DFT results

| Formula | Symmetry | Case | Functional | Magnetic moment [Bohr magnetons per atom] |
|---|---|---|---|---|
| Co1 Rh1 (10-10) surface | R-3m, No. 166 | 4.6 Å slab | r²SCAN | 1.63 |